Computed values

DFT-r2SCAN gives ScInAl2N4 [#10] a lowest optical phonon frequency at Γ (imaginary shown as negative) of 156.1 1/cm, a Tr(κL)/3 at 300 K of 14.61 W/m-K and a mean κ_lat of the monoisotopic crystal at T = 300 K of 14.62 W/m-K. DFT-PBEsol predicts that Cd5Cu [#123] has a lowest optical phonon frequency at Γ (imaginary shown as negative) of 28.39 1/cm. DFT-HSE06 predicts that Ti4Ga3Hg [#139] has a lowest optical phonon frequency at Γ (imaginary shown as negative) of 95.28 1/cm. DFT-PBEsol predicts that Li4OI2 [I4/mmm] has a lowest optical phonon frequency at Γ (imaginary shown as negative) of 64.16 1/cm, an orientationally averaged electronic relative permittivity εr,∞ of 4.242, a n∞ (orientational average) of 2.060 and a refractive index difference ne − no of -0.012. DFT-HSE06 predicts that MgZr3N [Pmmm] has a lowest optical phonon frequency at Γ (imaginary shown as negative) of 148.6 1/cm. DFT-r2SCAN gives MgHg2Zn3S6 [P3m1] (at 0.5 GPa) a lowest optical phonon frequency at Γ (imaginary shown as negative) of 20.01 1/cm. BEEF-vdW predicts that Ir2Cd3 [#164] has a lowest optical phonon frequency at Γ (imaginary shown as negative) of 69.21 1/cm. DFT-PBEsol gives InGa4PSb4 [#160] a lowest optical phonon frequency at Γ (imaginary shown as negative) of 29.29 1/cm.